Simulation summary

compound, system, method, remark, reaction threshold energy from thermochemistry at 0 K [eV]
gas-phase ion-pair dissociation e⁻ + SbHF → SbH⁺ + F⁻ + e⁻, -, B2GP-PLYP-D3(BJ)//ωB97X-D3(BJ), not checked against measurements, 9.41
gas-phase ion-pair dissociation e⁻ + CH2FCl → CH2Cl⁺ + F⁻ + e⁻, -, PBE0-D3(BJ)//ωB97X-D3(BJ), not checked against measurements, 10.20
gas-phase dissociative electron attachment e⁻ + Nb(O)Me2 → NbMe2 + O⁻, -, ωB97M-V//ωB97X-D3(BJ), not checked against measurements, 6.19
gas-phase dissociative ionization e⁻ + BMe(OtBu) → B(OtBu) + CH3⁺ + 2 e⁻, -, ωB97M-V//ωB97X-D3(BJ), not checked against measurements, 11.96
gas-phase ion-pair dissociation e⁻ + TeOF2 → TeOF⁺ + F⁻ + e⁻, -, PBE0-D3(BJ)//ωB97X-D3(BJ), not checked against measurements, 10.26
gas-phase dissociative electron attachment e⁻ + La(tBu)Cl2 → La(tBu)Cl + Cl⁻, -, ωB97M-V//ωB97X-D3(BJ), not checked against measurements, 1.88
gas-phase ion-pair formation e⁻ + TiCpH3 → TiCpH2⁺ (rearranged) + H⁻ + e⁻, -, ωB97M-V//ωB97X-D3(BJ), "not checked against measurements; unsure, as CCSD(T) disagrees", 7.88
EI fragmentation pathway CuCl + e⁻ → Cu⁺ + Cl + 2e⁻ (gas phase), -, PBE0-D3(BJ)//ωB97X-D3(BJ), not checked against measurements, 11.61
the gas-phase ion-pair formation e⁻ + TaCl5(C2H4) → TaCl4(C2H4)⁺ + Cl⁻ + e⁻, -, B2GP-PLYP-D3(BJ)//ωB97X-D3(BJ), not checked against measurements, 7.06
dissociative electron attachment to gas-phase HfH2F yielding HfHF⁻ + H, -, B2GP-PLYP-D3(BJ)//ωB97X-D3(BJ), not checked against measurements; a structure keeps a stray imaginary mode, 2.51
RuI(CO)4⁺ + I + 2e⁻ channel in electron ionization of gaseous RuI2(CO)4, -, r²SCAN-D4//ωB97X-D3(BJ), "not checked against measurements; includes a large, rough spin-orbit shift", 9.67
gas-phase dissociative electron attachment e⁻ + isoprene → CH3C(CH2)CCH2⁻ + H, "parent molecule: 2-methyl-1,3-butadiene", CCSD(T)//ωB97X-D3(BJ), not checked against measurements, 3.53
dissociative electron attachment to gas-phase GeClBr2 yielding GeBr2⁻ + Cl, -, PBE0-D3(BJ)//ωB97X-D3(BJ), not checked against measurements, 0.47
LaCl⁺ + O + 2e⁻ channel in electron ionization of gaseous LaOCl, -, B2GP-PLYP-D3(BJ)//ωB97X-D3(BJ), not checked against measurements, 13.28
the gas-phase ion-pair formation e⁻ + SiCl3(O2CH) → SiCl2(O2CH)⁺ + Cl⁻ + e⁻, -, PBE0-D3(BJ)//ωB97X-D3(BJ), not checked against measurements, 7.89
gas-phase dissociative ionization e⁻ + TiCl(OMe)3 → Ti(OMe)3 + Cl⁺ + 2 e⁻, -, PBE0-D3(BJ)//ωB97X-D3(BJ), not checked against measurements, 17.23
gas-phase dissociative ionization e⁻ + AsH2(NHtBu) → AsH(NHtBu) + H⁺ + 2 e⁻, -, B2GP-PLYP-D3(BJ)//ωB97X-D3(BJ), not checked against measurements, 16.33
the gas-phase dissociative electron attachment e⁻ + BaF2 → BaF⁻ + F, -, PBE0-D3(BJ)//ωB97X-D3(BJ), not checked against measurements, 5.15
gas-phase dissociative ionization e⁻ + GeHMeCl2 → GeMeCl2 + H⁺ + 2 e⁻, -, CCSD(T)//ωB97X-D3(BJ), not checked against measurements, 17.09
gas-phase electron-impact dissociative ionization e + W(CO)4(N2) → W(CO)4⁺ + N2 + 2e, -, PBE0-D3(BJ)//ωB97X-D3(BJ), not checked against measurements, 9.33
gas-phase dissociative electron attachment e⁻ + Li(Me-amd) → Li + Me-amd⁻, "Me-amd: N,N'-dimethylacetamidinato", CCSD(T)//ωB97X-D3(BJ), not checked against measurements, 2.10
reaction GeBr2I(g) + e⁻ → GeBrI(g) + Br⁻(g), -, r²SCAN-D4//ωB97X-D3(BJ), not checked against measurements, -1.53
the gas-phase dissociative electron attachment e⁻ + tBuCl → CH3CCl(CH2)CH3⁻ (as loosely held pieces) + H, parent molecule: tert-butyl chloride, PBE0-D3(BJ)//ωB97X-D3(BJ), not checked against measurements, 1.25
reaction GeCl4(NH3)(g) + e⁻ → GeCl3(NH3)(g) + Cl⁻(g), -, r²SCAN-D4//ωB97X-D3(BJ), not checked against measurements, -0.31
the gas-phase dissociative electron attachment e⁻ + Ir(NH3) → Ir⁻ + NH3, -, PBE0-D3(BJ)//ωB97X-D3(BJ), not checked against measurements, -0.47
reaction CH3CHF2(g) + e⁻ → CHF2CH2(g) + H⁻(g), "parent molecule: 1,1-difluoroethane", r²SCAN-D4//ωB97X-D3(BJ), not checked against measurements, 3.55
gas-phase ion-pair formation e⁻ + WCp2H2 → WCp2H⁺ + H⁻ + e⁻, -, ωB97M-V//ωB97X-D3(BJ), not checked against measurements, 8.17
the gas-phase dissociative electron attachment e⁻ + AsH(tBu) → As(tBu)⁻ + H, -, PBE0-D3(BJ)//ωB97X-D3(BJ), not checked against measurements, 2.00
gas-phase dissociative ionization e⁻ + RuCp(dmpd) → Ru(dmpd) + Cp⁺ + 2 e⁻, "dmpd: 2,4-dimethylpentadienyl", PBE0-D3(BJ)//ωB97X-D3(BJ), not checked against measurements, 13.49
the gas-phase ion-pair formation e⁻ + LaCl2 → LaCl⁺ + Cl⁻ + e⁻, -, CCSD(T)//ωB97X-D3(BJ), not checked against measurements, 7.33
gas-phase electron-impact dissociative ionization WFCl4 + e⁻ → Cl⁺ + WFCl3 + 2e⁻, -, B2GP-PLYP-D3(BJ)//ωB97X-D3(BJ), not checked against measurements, 16.04
gas-phase dissociative electron attachment e⁻ + SbEtCl2 → SbCl2⁻ + C2H5, -, B2GP-PLYP-D3(BJ)//ωB97X-D3(BJ), not checked against measurements; a ground state's spin is unsure, 0.55